Calculated properties

Within HSE06 hybrid DFT, the (010) surface plane of WMoO6 (Amm2) (top layer half a plane of O, then WMoO2, from the bulk band edges) is found to have an ionization potential of 8.75 eV. Within r2SCAN meta-GGA, the (001) surface of FeRuO4 (P21/c) (ending in O over O and FeRu, from the bulk band edges) is found to have an ionization potential of 6.09 eV.